Calculated properties

According to DFT-PBE, NaBiSe2 (space group R-3m) has a computed smallest direct gap of 1.274 eV.

At the MACE-MPA-0 (machine-learned potential) level, Zr3Ta3Mo2Si4 (space group Amm2) (+1.2% shear strain between [100] and [001]) shows an energy relative to the unstrained cell of 0.835 meV/atom and a shear stress of 1.337 GPa.

At the WC level, WZ GaAs shows a shear modulus (Hill average) of 40.92 GPa, a Young's modulus (Hill average) of 103.0 GPa, an elastic constant C11 of 131.2 GPa, an elastic constant C12 of 47.43 GPa and an elastic constant C13 of 32.04 GPa. When GaAs (F-43m) is measured, the shear modulus is 47 GPa (polycrystal, 298 K). When GaAs (zincblende, F-43m) is measured, the Young's modulus is 120 GPa.

According to LAK, TaTiN2 (space group P-6) has a density of states within about 0.4 eV of the Fermi level of 0.327 states/eV per atom.